Task: estimate the r2SCAN + harmonic transition-state theory result for C migration by the interstitial mechanism in TiAl [P4/mmm] (in the fastest direction, within the (001) plane, under 1 bar each of CH4 and H2, as if the solution stayed dilute and no compound formed) (remark: not checked against measurements; run without spin, though r2SCAN would give the crystal moments; reaching this path from the most stable site may cost more; beyond the dilute limit, so only a formal value).
Answer: log10 P (permeability in atoms/m/s, T = 100 °C) -8.9, log10 P (permeability in atoms/m/s, T = 400 °C) 7.4 and log10 P (permeability in atoms/m/s, T = 800 °C) 15.4